Calculations on the (0001) face of copper zinc arsenide CuZnAs [P-3m1, no. 164] (7.2 Å thick layer) with GGA-PBEsol yield a near-Fermi-level density of states (DOS, window half-width ≈ 0.2 eV) of 0.432 states/eV per atom.